First-principles data

MgPt2Sc3 [Pmc2_1] | r2SCAN | enthalpy of formation -0.98 eV atom⁻¹
TaV3C2 [Imma], (010) surface | r2SCAN+rVV10 | surface formation energy 3.07 J m⁻²
AsBiTe3 [Pnma] | HSE06 | calculated band gap 1.06 eV
Rb2Te3 [Pnma] | an optimally tuned hybrid (PBE-based, with a spin-orbit correction) | calculated difference between the minimum direct gap and the fundamental gap with the optimally tuned hybrid functional 0.15 eV